- CuLaSe$_{3}$Sr (space group Cmcm): r2SCAN+rVV10 K/μ 3.54, compressional wave velocity 3.46 km s⁻¹, transverse elastic wave velocity v$_{t}$ 1.57 km s⁻¹, v$_{m}$ 1.77 km s⁻¹, Debye temperature θ$_{D}$ 177 K, κ$_{L}$,min 0.42 W m⁻¹ K⁻¹
- CaY2Pt9 (space group R-3m): r²SCAN (remark: metallic, and in good metals electrons carry most of the heat) K/μ 3.34, compressional wave velocity 4.13 km s⁻¹, transverse elastic wave velocity v$_{t}$ 1.91 km s⁻¹, v$_{m}$ 2.15 km s⁻¹, Debye temperature θ$_{D}$ 243 K, κ$_{L}$,min 0.63 W m⁻¹ K⁻¹
- stannite-type copper iron tin selenide: r²SCAN K/μ 2.62, compressional wave velocity 4.17 km s⁻¹, transverse elastic wave velocity v$_{t}$ 2.10 km s⁻¹, v$_{m}$ 2.35 km s⁻¹, Debye temperature θ$_{D}$ 246 K, κ$_{L}$,min 0.58 W m⁻¹ K⁻¹
- CuGaSSe (space group Cc): r²SCAN K/μ 2.16, compressional wave velocity 4.97 km s⁻¹, transverse elastic wave velocity v$_{t}$ 2.66 km s⁻¹, v$_{m}$ 2.97 km s⁻¹, Debye temperature θ$_{D}$ 325 K, κ$_{L}$,min 0.77 W m⁻¹ K⁻¹
- Al$_{5}$GaZn (space group P4/mmm): r²SCAN (remark: metallic, and in good metals electrons carry most of the heat) K/μ 3.95, compressional wave velocity 5.25 km s⁻¹, transverse elastic wave velocity v$_{t}$ 2.28 km s⁻¹, v$_{m}$ 2.58 km s⁻¹, Debye temperature θ$_{D}$ 298 K, κ$_{L}$,min 0.82 W m⁻¹ K⁻¹
- NbPt$_{2}$V (space group P4/mmm): r²SCAN (remark: metallic, and in good metals electrons carry most of the heat) K/μ 1.88, compressional wave velocity 5.46 km s⁻¹, transverse elastic wave velocity v$_{t}$ 3.05 km s⁻¹, v$_{m}$ 3.39 km s⁻¹, Debye temperature θ$_{D}$ 409 K, κ$_{L}$,min 1.1 W m⁻¹ K⁻¹
- CdC$_{4}$N$_{2}$H$_{4}$Cl$_{2}$ (space group C2/m): r2SCAN+rVV10 K/μ 2.33, compressional wave velocity 3.78 km s⁻¹, transverse elastic wave velocity v$_{t}$ 1.98 km s⁻¹, v$_{m}$ 2.21 km s⁻¹, Debye temperature θ$_{D}$ 283 K, κ$_{L}$,min 0.79 W m⁻¹ K⁻¹
- Al$_{2}$Au$_{2}$CaZn (space group P$\bar{3}$m1): r²SCAN (remark: metallic, and in good metals electrons carry most of the heat) K/μ 2.51, compressional wave velocity 3.90 km s⁻¹, transverse elastic wave velocity v$_{t}$ 1.99 km s⁻¹, v$_{m}$ 2.23 km s⁻¹, Debye temperature θ$_{D}$ 247 K, κ$_{L}$,min 0.61 W m⁻¹ K⁻¹
- Ba$_{17}$Sr$_{12}$ (space group R3m): r²SCAN (remark: metallic, and in good metals electrons carry most of the heat) K/μ 2.26, compressional wave velocity 2.24 km s⁻¹, transverse elastic wave velocity v$_{t}$ 1.18 km s⁻¹, v$_{m}$ 1.32 km s⁻¹, Debye temperature θ$_{D}$ 98 K, κ$_{L}$,min 0.16 W m⁻¹ K⁻¹
- HfS$_{8}$Y$_{6}$ (space group Fm$\bar{3}$m): r²SCAN (remark: metallic, and in good metals electrons carry most of the heat) K/μ 1.69, compressional wave velocity 5.70 km s⁻¹, transverse elastic wave velocity v$_{t}$ 3.28 km s⁻¹, v$_{m}$ 3.65 km s⁻¹, Debye temperature θ$_{D}$ 388 K, κ$_{L}$,min 0.87 W m⁻¹ K⁻¹
- C$_{2}$H$_{6}$MnO$_{6}$S (space group Fddd): r2SCAN+U+rVV10 K/μ 2.14, compressional wave velocity 5.07 km s⁻¹, transverse elastic wave velocity v$_{t}$ 2.72 km s⁻¹, v$_{m}$ 3.03 km s⁻¹, Debye temperature θ$_{D}$ 434 K, κ$_{L}$,min 1.4 W m⁻¹ K⁻¹
- Mg2In4Bi3 (space group P-1): r2SCAN+rVV10 (remark: metallic, and in good metals electrons carry most of the heat) K/μ 3.90, compressional wave velocity 2.62 km s⁻¹, transverse elastic wave velocity v$_{t}$ 1.15 km s⁻¹, v$_{m}$ 1.29 km s⁻¹, Debye temperature θ$_{D}$ 127 K, κ$_{L}$,min 0.30 W m⁻¹ K⁻¹
- Cs2Ni3Se4 (space group Fmmm): r2SCAN+rVV10 K/μ 2.01, compressional wave velocity 2.94 km s⁻¹, transverse elastic wave velocity v$_{t}$ 1.61 km s⁻¹, v$_{m}$ 1.79 km s⁻¹, Debye temperature θ$_{D}$ 180 K, κ$_{L}$,min 0.39 W m⁻¹ K⁻¹
- NiSb2F8 (space group C2/c): r2SCAN+U K/μ 1.84, compressional wave velocity 2.63 km s⁻¹, transverse elastic wave velocity v$_{t}$ 1.47 km s⁻¹, v$_{m}$ 1.64 km s⁻¹, Debye temperature θ$_{D}$ 189 K, κ$_{L}$,min 0.47 W m⁻¹ K⁻¹
- BiSbTe$_{3}$ (space group P2/m): r2SCAN+rVV10 K/μ 1.58, compressional wave velocity 2.80 km s⁻¹, transverse elastic wave velocity v$_{t}$ 1.64 km s⁻¹, v$_{m}$ 1.82 km s⁻¹, Debye temperature θ$_{D}$ 167 K, κ$_{L}$,min 0.32 W m⁻¹ K⁻¹
- NbPdTa$_{6}$ (space group Cmmm): r²SCAN (remark: metallic, and in good metals electrons carry most of the heat) K/μ 3.68, compressional wave velocity 4.24 km s⁻¹, transverse elastic wave velocity v$_{t}$ 1.89 km s⁻¹, v$_{m}$ 2.13 km s⁻¹, Debye temperature θ$_{D}$ 245 K, κ$_{L}$,min 0.66 W m⁻¹ K⁻¹